Within r²SCAN+rVV10, a neutral O vacancy (1-fold site) in a sheet of CoTeMoO6 (36-atom cell) (remark: not the ground state) is found to have a total spin magnetic moment of the cell of 12 μ_B and a maximum atom-resolved spin moment of 2.633 μ_B. Within PET-OMAD-S (machine-learned potential), the (110) surface of Zr4AuAg in P4/mmm (9.2 Å film) is found to have a γ_surf of 1.7 J/m^2. The (100) surface of GeSi₂ in #141 (7.8 Å layer with hydrogen surface passivation) was studied in hybrid DFT (HSE06), where its nucleus-to-nucleus film thickness excluding hydrogen atoms equals 5.834 angstrom and its minimum interatomic distance excluding H atoms equals 2.344 angstrom. A sheet of TiTe2 in P63mc (4 layers) was studied in rVV10, where its average DOS within approximately ±0.2 eV of the Fermi level equals 0.519 states/eV per atom.